Computed values

At the PBEsol level, Al6PN5 [P31m, #157] shows a bulk modulus of 171 GPa.